KFeS2 [C2/c]
functional: r2SCAN
E_f: -1.01 eV/atom